compound; system; theory; remark; result
OH-terminated amorphous InGaZnO₄ (6.9 OH nm⁻²); "surface O atom (bonded to Ga, and to In of the adsorbate; accepting an H bond from O; 0.5 Å below the adsorbate-free surface's top heavy atom) beside the adsorbed product of the step O-In(NMe2)2* + H2O → O-In(NMe2)(OH)* + HNMe2 (earlier: In(NMe2)3 monomer binds at O-H and loses NMe2 as HNMe2), at a coverage of 0.86/nm²"; HSE06 ΔSCF on r2SCAN+rVV10 geometries; "its lab check passed, but had no case like this; one small patch, and a learned potential made the glass; the surface is metastable, as it has a lower form; the product may have lower forms"; "O 1s BE (vs. E_vac of the adsorbate-free surface, one-point calibration to experiment) 534.59 eV; O 1s BE shift from the substrate signal 0.05 eV"
OH-terminated amorphous Al₂O₃ (7.2 OH nm⁻²); O atom (bonded to H and C, and to Al of the surface) of intact adsorbed MeOH, at a coverage of 0.90/nm²; HSE06 ΔSCF on r2SCAN+rVV10 geometries; "one small patch, and a learned potential made the glass; the surface is metastable, as it has a lower form"; "O 1s BE (vs. E_vac of the adsorbate-free surface, one-point calibration to experiment) 539.92 eV; O 1s BE shift from the substrate signal 3.93 eV"
α-cristobalite SiO₂(101) with 4.9 Q³ silanols/nm²; "surface O atom (bonded to Si, and to Hf of the adsorbate; 0.3 Å below the adsorbate-free surface's top heavy atom) beside the adsorbed product of the step O-HfCl3* + H2O2 → O-HfCl2(OOH)* + HCl (earlier: HfCl4 binds at O-H and loses Cl as HCl), at a coverage of 0.61/nm²"; PBEsol ΔSCF on r2SCAN+rVV10 geometries; "its lab check passed, but had no case like this; the product may have lower forms"; "O 1s BE (vs. E_vac of the adsorbate-free surface, one-point calibration to experiment) 537.33 eV; O 1s BE shift from the substrate signal -0.61 eV"
bare (001) surface of C54-TiSi₂; "O atom (in OH; bonded to H, and to Si and Ti of the surface; donating an H bond to O) of reacted H2O2 (split into OH (on Ti) and OH (on Si and Ti)), at a coverage of 0.64/nm²"; RPBE ΔSCF on r2SCAN+rVV10 geometries; "its lab check passed, but had no case like this; the thin slab distorts; the surface is metastable, as it has a lower form; other products may be lower"; Fermi-referenced O 1s XPS binding energy calibrated to a single measured peak 532.20 eV